orthorhombic Ge5Si in Imm2
functional: PBEsol
volume per atom: 22.4 Å3/atom